r2SCAN+rVV10 run on Rb2LiGeI5 (Cmc21) finished: DOS-weighted average of E − E_VBM over occupied I 5p states = -1.31 eV
r2SCAN meta-GGA run on NpMnBa2S6 (No. 12) finished: DOS-weighted average of E − E_VBM over occupied Np 5f states = -1.40 eV, electron occupation of the 3p subshell per sulfur atom = 4.8, DOS-weighted average of E − E_VBM over occupied S 3p states = -2.29 eV
r2SCAN+rVV10 run on SnBi3K3Te8 (No. 166) finished: DOS-weighted average of E − E_VBM over occupied Sn 5s states = -7.10 eV, electron occupation of the 5p subshell per tin atom = 2.2, electron occupation of the 5s subshell per tellurium atom = 1.8, DOS-weighted average of E − E_VBM over occupied Te 5s states = -10.13 eV, electron occupation of the 5p subshell per tellurium atom = 4.6, DOS-weighted average of E − E_VBM over occupied Te 5p states = -1.52 eV
r2SCAN+rVV10 run on Pb3Te2At2 (C2/m) finished: DOS-weighted average of E − E_VBM over occupied Te 5p states = -1.82 eV, electron occupation of the 6p subshell per astatine atom = 5.2, DOS-weighted average of E − E_VBM over occupied At 6p states = -2.15 eV
r2SCAN+rVV10 run on ZrAgKTeSeS (No. 11) finished: DOS-weighted average of E − E_VBM over occupied Te 5s states = -10.82 eV, electron occupation of the 5p subshell per tellurium atom = 4.6, DOS-weighted average of E − E_VBM over occupied Te 5p states = -2.17 eV, electron occupation of the 4p subshell per selenium atom = 4.9, DOS-weighted average of E − E_VBM over occupied Se 4p states = -2.66 eV, electron occupation of the 3p subshell per sulfur atom = 4.8
r2SCAN+rVV10 run on AlK2RbAs2 (No. 72) finished: DOS-weighted average of E − E_VBM over occupied As 4s states = -9.69 eV, electron occupation of the 4p subshell per arsenic atom = 4.4, DOS-weighted average of E − E_VBM over occupied As 4p states = -1.45 eV
r2SCAN+rVV10 run on CuSrSbTe3 (No. 11) finished: DOS-weighted average of E − E_VBM over occupied Te 5s states = -11.41 eV, electron occupation of the 5p subshell per tellurium atom = 4.7, DOS-weighted average of E − E_VBM over occupied Te 5p states = -2.88 eV
r2SCAN+rVV10 run on PaBa2CsS5 (No. 71) finished: DOS-weighted average of E − E_VBM over occupied Pa 5f states = -1.25 eV, electron occupation of the 3p subshell per sulfur atom = 4.9, DOS-weighted average of E − E_VBM over occupied S 3p states = -1.55 eV
r2SCAN+rVV10 run on LaAgLi2Br6 (No. 146) finished: DOS-weighted average of E − E_VBM over occupied Br 4p states = -1.95 eV
r2SCAN+rVV10 run on CdCs2SiSe4 (No. 70) finished: DOS-weighted average of E − E_VBM over occupied Se 4p states = -1.74 eV
r2SCAN+rVV10 run on C8H8Cl2Pt (P21/c) finished: DOS-weighted average of E − E_VBM over occupied Cl 3p states = -1.82 eV
r2SCAN+rVV10 run on Sn3BaS6 (No. 11) finished: DOS-weighted average of E − E_VBM over occupied S 3p states = -2.62 eV
r2SCAN+rVV10 run on Tl2PrSmS4 (P2/m) finished: DOS-weighted average of E − E_VBM over occupied S 3p states = -2.43 eV
r2SCAN+rVV10 run on TlNa3K2Br6 (No. 12) finished: DOS-weighted average of E − E_VBM over occupied Br 4p states = -1.58 eV
r2SCAN+rVV10 run on Tl2K6Sb3 (No. 15) finished: DOS-weighted average of E − E_VBM over occupied Sb 5s states = -8.16 eV, electron occupation of the 5p subshell per antimony atom = 4.3, DOS-weighted average of E − E_VBM over occupied Sb 5p states = -1.10 eV
r2SCAN+rVV10 run on CsRbSnTeSe2 (C2/m) finished: DOS-weighted average of E − E_VBM over occupied Se 4p states = -1.54 eV
r2SCAN+rVV10 run on LaLiCsCl5 (No. 15) finished: DOS-weighted average of E − E_VBM over occupied Cl 3p states = -0.80 eV
r2SCAN+rVV10 run on InNaCs2I6 (No. 225) finished: DOS-weighted average of E − E_VBM over occupied I 5p states = -1.23 eV
r2SCAN+rVV10 run on HgTlRbCl6 (No. 149) finished: DOS-weighted average of E − E_VBM over occupied Hg 5d states = -4.88 eV, electron occupation of the 3p subshell per chlorine atom = 5.5, DOS-weighted average of E − E_VBM over occupied Cl 3p states = -1.35 eV
r2SCAN+rVV10 run on ordered SnSe1.5S0.5 (No. 2) finished: DOS-weighted average of E − E_VBM over occupied S 3p states = -2.21 eV
r2SCAN+rVV10 run on CuLa2RbSe4 (No. 63) finished: DOS-weighted average of E − E_VBM over occupied Cu 3d states = -1.52 eV, electron occupation of the 4p subshell per selenium atom = 4.8, DOS-weighted average of E − E_VBM over occupied Se 4p states = -2.31 eV
r2SCAN+rVV10 run on Hg3K2Si2S8 (No. 5) finished: DOS-weighted average of E − E_VBM over occupied S 3p states = -2.55 eV
r2SCAN+rVV10 run on SnMg3Na2As4 (No. 8) finished: DOS-weighted average of E − E_VBM over occupied As 4p states = -1.86 eV
r2SCAN+rVV10 run on Cs2SeBr2Cl4 (No. 139) finished: DOS-weighted average of E − E_VBM over occupied Cl 3p states = -1.76 eV
r2SCAN meta-GGA run on Ga6ZnPb5S15 (No. 40) finished: DOS-weighted average of E − E_VBM over occupied Ga 4s states = -7.54 eV, electron occupation of the 4p subshell per gallium atom = 1.7, electron occupation of the 3p subshell per sulfur atom = 4.7, DOS-weighted average of E − E_VBM over occupied S 3p states = -2.10 eV
r2SCAN+U+rVV10 run on TiGaI4 (No. 12) finished: DOS-weighted average of E − E_VBM over occupied I 5p states = -3.28 eV
r2SCAN+rVV10 run on CsMnScS3 (Cmcm) finished: DOS-weighted average of E − E_VBM over occupied S 3p states = -2.51 eV
r2SCAN meta-GGA run on CuAsSe2 (Pna21) finished: DOS-weighted average of E − E_VBM over occupied Se 4p states = -3.59 eV
r2SCAN+rVV10 run on In2Ba3As4 (No. 15) finished: DOS-weighted average of E − E_VBM over occupied As 4s states = -9.92 eV, electron occupation of the 4p subshell per arsenic atom = 4.4, DOS-weighted average of E − E_VBM over occupied As 4p states = -1.72 eV
r2SCAN+rVV10 run on RbFePuSe3 (P21/m) finished: DOS-weighted average of E − E_VBM over occupied Pu 5f states = -0.80 eV, electron occupation of the 4p subshell per selenium atom = 4.7, DOS-weighted average of E − E_VBM over occupied Se 4p states = -2.78 eV
r2SCAN+U run on PuTl3Rb3Br8 (No. 166) finished: DOS-weighted average of E − E_VBM over occupied Pu 6d states = -5.22 eV, electron occupation of the 5f subshell per plutonium atom = 6.0, DOS-weighted average of E − E_VBM over occupied Pu 5f states = -0.33 eV, electron occupation of the 4p subshell per bromine atom = 5.5, DOS-weighted average of E − E_VBM over occupied Br 4p states = -4.86 eV
r2SCAN+rVV10 run on NaGeVSe3 (No. 11) finished: DOS-weighted average of E − E_VBM over occupied Se 4p states = -3.20 eV